DFT results

Calculations on CaHfO3 perovskite ((001) film at -3% biaxial strain, space group P21/m) with LDA (remark: not checked against measurements) yield a deformation energy vs. the unstressed lattice of 127.0 meV per formula unit and an average in-plane stress (tensile positive) of -11.5 GPa.
With PBEsol, we obtain for Ba-alloyed SrTiO3 perovskite with 4 Ba on the Sr sublattice per 8 formula units (one quasi-random cell, (001) film clamped to the lattice of SrVO3, space group P42mc) (remark: not checked against measurements; for one orientation of the dopants) a deformation energy vs. the unstressed lattice of 92.5 meV per formula unit, an average in-plane stress (tensile positive) of -7.3 GPa and an imposed biaxial strain (positive values are tensile) of -3.31 %.
With r2SCAN+rVV10, we obtain for a rutile cell of 8 TiO2 formula units in which hafnium replaces 1 of the titanium atoms ((001) film at -2% biaxial strain, space group C2/m) (remark: not checked against measurements) a deformation energy vs. the unstressed lattice of 30.4 meV per formula unit and an average in-plane stress (tensile positive) of -8.0 GPa.
Calculations on TiO2 in the rutile structure with Al on 2 of the Ti sites and 1 O site left vacant in 8 formula units (lowest arrangement found, (110) film at -1% biaxial strain, space group Cm) with r2SCAN+rVV10 (remark: not checked against measurements) yield a deformation energy vs. the unstressed lattice of 10.1 meV per formula unit and an average in-plane stress (tensile positive) of -5.5 GPa.
With PBEsol, we obtain for rutile TiO2 with 2 Sc for Ti and 1 O vacancy in 8 formula units (lowest arrangement found, (101) film clamped to the lattice of IrO2, space group P1) (remark: not checked against measurements) a deformation energy vs. the unstressed lattice of 38.2 meV per formula unit, an average in-plane stress (tensile positive) of -7.4 GPa, an in-plane lattice-mismatch strain via basal parameter a (negative if compressive) of -3.75 % and an in-plane strain εc imposed through lattice constant c (tensile > 0) of 3.66 %.
With LDA, we obtain for SrTiO3 perovskite ((110) film clamped to the lattice of CaRuO3, space group Imma) (remark: not checked against measurements) a deformation energy vs. the unstressed lattice of 54.6 meV per formula unit, an average in-plane stress (tensile positive) of -7.9 GPa and an imposed biaxial strain (positive values are tensile) of -2.11 %.
With r2SCAN+rVV10, we obtain for Sr4Ti3O10 (Ruddlesden-Popper) ((001) film at -2% biaxial strain, space group Cmce) (remark: not checked against measurements) a deformation energy vs. the unstressed lattice of 173.7 meV per formula unit and an average in-plane stress (tensile positive) of -6.6 GPa.
Calculations on anatase TiO2 with 1 Zr for Ti in 8 formula units ((101) film at +2% biaxial strain, space group P1) with LDA (remark: not checked against measurements) yield a deformation energy vs. the unstressed lattice of 24.8 meV per formula unit and an average in-plane stress (tensile positive) of 5.6 GPa.
With PBEsol, we obtain for Ruddlesden-Popper Sr5Ti4O13 ((001) film at -1% biaxial strain, space group Ccce) (remark: not checked against measurements) a deformation energy vs. the unstressed lattice of 52.5 meV per formula unit and an average in-plane stress (tensile positive) of -3.1 GPa.
Calculations on LaLuO3 perovskite ((001) film at -3% biaxial strain, space group P21/m) with LDA (remark: not checked against measurements) yield a deformation energy vs. the unstressed lattice of 116.2 meV per formula unit and an average in-plane stress (tensile positive) of -9.2 GPa.
Calculations on Ba-alloyed SrTiO3 perovskite with 3 Ba on the Sr sublattice per 4 formula units (lowest arrangement found, (001) film at +1% biaxial strain, space group Pmm2) with LDA (remark: not checked against measurements; for one orientation of the dopants) yield a deformation energy vs. the unstressed lattice of 6.4 meV per formula unit and an average in-plane stress (tensile positive) of 1.9 GPa.
With PBEsol, we obtain for CaTiO3 perovskite ((001) film at -2% biaxial strain, space group Pm) (remark: not checked against measurements) a deformation energy vs. the unstressed lattice of 45.6 meV per formula unit and an average in-plane stress (tensile positive) of -6.7 GPa.
Calculations on rutile-phase TiO2 ((101) film strained 50% of the way to the lattice of RhO2, space group P21/c) with PBEsol (remark: not checked against measurements) yield a deformation energy vs. the unstressed lattice of 4.5 meV per formula unit, an average in-plane stress (tensile positive) of -2.8 GPa, an in-plane lattice-mismatch strain via basal parameter a (negative if compressive) of -1.37 % and an in-plane strain εc imposed through lattice constant c (tensile > 0) of 2.39 %.
Calculations on rutile-phase TiO2 ((100) film at +3% biaxial strain, space group Pnn2) with LDA (remark: not checked against measurements) yield a deformation energy vs. the unstressed lattice of 55.5 meV per formula unit and an average in-plane stress (tensile positive) of 9.2 GPa.
With r2SCAN+rVV10, we obtain for CaZrO3 perovskite ((110) film at +2% biaxial strain, space group Pnma) (remark: not checked against measurements) a deformation energy vs. the unstressed lattice of 23.6 meV per formula unit and an average in-plane stress (tensile positive) of 3.4 GPa.
With LDA, we obtain for Ba-alloyed SrTiO3 perovskite with 4 Ba on the Sr sublattice per 8 formula units (one quasi-random cell, (001) film at -2% biaxial strain, space group P42mc) (remark: not checked against measurements; for one orientation of the dopants) a deformation energy vs. the unstressed lattice of 43.0 meV per formula unit and an average in-plane stress (tensile positive) of -6.4 GPa.
With PBEsol, we obtain for a rutile cell of 8 TiO2 formula units in which germanium replaces 1 of the titanium atoms ((001) film at -2% biaxial strain, space group C2/m) (remark: not checked against measurements) a deformation energy vs. the unstressed lattice of 27.8 meV per formula unit and an average in-plane stress (tensile positive) of -7.5 GPa.
With LDA, we obtain for Sr3Ti2O7 (Ruddlesden-Popper) ((001) film at -0.5% biaxial strain, space group I4/mmm) (remark: not checked against measurements) a deformation energy vs. the unstressed lattice of 7.5 meV per formula unit and an average in-plane stress (tensile positive) of -1.8 GPa.
With PBEsol, we obtain for rutile TiO2 with 2 Al for Ti and 1 O vacancy in 8 formula units (lowest arrangement found, (101) film strained 50% of the way to the lattice of SnO2, space group P1) (remark: not checked against measurements) a deformation energy vs. the unstressed lattice of 41.5 meV per formula unit, an average in-plane stress (tensile positive) of 7.3 GPa, an in-plane lattice-mismatch strain via basal parameter a (negative if compressive) of 2.43 % and an in-plane strain εc imposed through lattice constant c (tensile > 0) of 4.48 %.
Calculations on KTaO3 perovskite ((001) film at +2% biaxial strain, space group Amm2) with PBEsol (remark: not checked against measurements) yield a deformation energy vs. the unstressed lattice of 52.8 meV per formula unit and an average in-plane stress (tensile positive) of 5.5 GPa.
Calculations on NaTaO3 perovskite ((001) film at -2% biaxial strain, space group Pnma) with r2SCAN+rVV10 (remark: not checked against measurements) yield a deformation energy vs. the unstressed lattice of 50.9 meV per formula unit and an average in-plane stress (tensile positive) of -7.1 GPa.
With PBEsol, we obtain for perovskite SrTiO3 ((111) film at -3% biaxial strain, space group C2/m) (remark: not checked against measurements) a deformation energy vs. the unstressed lattice of 116.0 meV per formula unit and an average in-plane stress (tensile positive) of -11.3 GPa.
With r2SCAN+rVV10, we obtain for TiO2 in the rutile structure with Al on 2 of the Ti sites and 1 O site left vacant in 8 formula units (lowest arrangement found, (101) film clamped to the lattice of RuO2, space group P1) (remark: not checked against measurements) a deformation energy vs. the unstressed lattice of 2.9 meV per formula unit, an average in-plane stress (tensile positive) of -1.3 GPa, an in-plane lattice-mismatch strain via basal parameter a (negative if compressive) of -1.49 % and an in-plane strain εc imposed through lattice constant c (tensile > 0) of 5.16 %.
With LDA, we obtain for TiO2 in the rutile structure with Al on 2 of the Ti sites and 1 O site left vacant in 8 formula units (lowest arrangement found, (110) film clamped to the lattice of MoO2, space group P1) (remark: not checked against measurements) a deformation energy vs. the unstressed lattice of 187.0 meV per formula unit, an average in-plane stress (tensile positive) of -4.4 GPa, an in-plane lattice-mismatch strain via basal parameter a (negative if compressive) of 6.89 % and an in-plane strain εc imposed through lattice constant c (tensile > 0) of -5.78 %.
With r2SCAN+rVV10, we obtain for a rutile cell of 8 TiO2 formula units in which zirconium replaces 1 of the titanium atoms ((101) film clamped to the lattice of MoO2, space group P1) (remark: not checked against measurements; for one orientation of the dopants) a deformation energy vs. the unstressed lattice of 61.9 meV per formula unit, an average in-plane stress (tensile positive) of 8.4 GPa, an in-plane lattice-mismatch strain via basal parameter a (negative if compressive) of 4.81 % and an in-plane strain εc imposed through lattice constant c (tensile > 0) of -7.07 %.
Calculations on TiO2 in the rutile structure with Al on 2 of the Ti sites and 1 O site left vacant in 16 formula units (lowest arrangement found, (110) film at +1% biaxial strain, space group Cm) with r2SCAN+rVV10 (remark: not checked against measurements; the rutile cell can't hold a distortion that may lower it; for one orientation of the dopants) yield a deformation energy vs. the unstressed lattice of 9.7 meV per formula unit and an average in-plane stress (tensile positive) of 4.8 GPa.
Calculations on the anatase phase of TiO2 ((001) film strained 50% of the way to the lattice of LaNiO3, space group I41/amd) with PBEsol (remark: not checked against measurements) yield a deformation energy vs. the unstressed lattice of 0.7 meV per formula unit, an average in-plane stress (tensile positive) of 1.0 GPa and an imposed biaxial strain (positive values are tensile) of 0.34 %.
With PBEsol, we obtain for SrTiO3 perovskite ((001) film clamped to the lattice of LaNiO3, space group I4cm) (remark: not checked against measurements) a deformation energy vs. the unstressed lattice of 53.3 meV per formula unit, an average in-plane stress (tensile positive) of -6.6 GPa and an imposed biaxial strain (positive values are tensile) of -2.50 %.
Calculations on Ba-alloyed SrTiO3 perovskite with 4 Ba on the Sr sublattice per 8 formula units (one quasi-random cell, (001) film clamped to the lattice of SrMoO3, space group Cc) with r2SCAN+rVV10 (remark: not checked against measurements; for one orientation of the dopants) yield a deformation energy vs. the unstressed lattice of 0.7 meV per formula unit, an average in-plane stress (tensile positive) of 0.4 GPa and an imposed biaxial strain (positive values are tensile) of 0.27 %.
Calculations on rutile-type TiO2 with 1 Al and 1 Ta substituted on the Ti sublattice per 8-formula-unit cell (lowest arrangement found, (101) film clamped to the lattice of MoO2, space group P1) with LDA (remark: not checked against measurements; for one orientation of the dopants) yield a deformation energy vs. the unstressed lattice of 110.3 meV per formula unit, an average in-plane stress (tensile positive) of 12.2 GPa, an in-plane lattice-mismatch strain via basal parameter a (negative if compressive) of 5.79 % and an in-plane strain εc imposed through lattice constant c (tensile > 0) of -5.83 %.
With r2SCAN+rVV10, we obtain for a rutile cell of 8 TiO2 formula units in which tin replaces 1 of the titanium atoms ((001) film at +2% biaxial strain, space group P1) (remark: not checked against measurements) a deformation energy vs. the unstressed lattice of 26.6 meV per formula unit and an average in-plane stress (tensile positive) of 6.1 GPa.
Calculations on SrHfO3 perovskite ((111) film at 0% biaxial strain, space group Pnma) with LDA (remark: not checked against measurements) yield a deformation energy vs. the unstressed lattice of 0.4 meV per formula unit and an average in-plane stress (tensile positive) of 0.4 GPa.